Simulation summary

At the r2SCAN+rVV10//rev-vdW-DF2 level, the surface reaction SiCl$_{4}$(a) → SiCl$_{3}$(a) + Cl(a) on the Si termination of tetragonal WSi$_{2}$(112) in the presence of 4.8 preadsorbed Cl atoms per nm² (A = 1.24 nm²) (remark: the same calculation in rev-vdW-DF2 missed its lab check on clean surfaces' barriers; the surface itself rearranges; the layer rearranges into a higher form than its reference, and a lower one may exist; the barrier may be too high, as the path starts above the reactants' lowest state) shows an E$_{a}$,rev (from separately adsorbed products) of 2.03 eV. According to rev-vdW-DF2, the reaction Si3H8* → SiH3SiH2* + SiH3* on Ru/Si-terminated CsCl-type RuSi(110) precovered with 2.1 tmm per nm² (0.97 nm² cell, tmm: trimethylenemethane) (remark: this method missed its lab check on clean surfaces' barriers; a bond is so stretched that an adsorbate may be little more than its pieces; the barrier may be far too high, as the path may not begin at the reactant's lowest pose; the layer rearranges into a higher form than its reference, and a lower one may exist) has an E$_{a}$,rev (from separately adsorbed products) of 2.49 eV. According to optB88-vdW//rev-vdW-DF2, bond scission in N(CH$_{3}$)$_{2}$* yielding CH$_{3}$NCH$_{2}$* + H* on Si-terminated NbSi$_{2}$(10$\bar{1}$2) after adsorption of an additional 13.7 Si atoms nm⁻² (A = 1.53 nm²) (remark: the same calculation in rev-vdW-DF2 missed its lab check on clean surfaces' barriers; the surface itself rearranges; the layer rearranges into a lower form than its reference; the layer has a lower arrangement that the search missed) has an E$_{a}$,rev (from separately adsorbed products) of 1.17 eV. At the RPBE//rev-vdW-DF2 level, the reaction SiH2Cl2* → SiHCl2* + H* on Si-terminated CoSi2(111) precovered with 1.3 iPr-amd per nm² (1.49 nm² cell, iPr-amd: N,N'-diisopropylacetamidinate) shows an E$_{a}$,rev (from separately adsorbed products) of 1.80 eV and a TS energy vs. gas-phase reactant of 1.94 eV.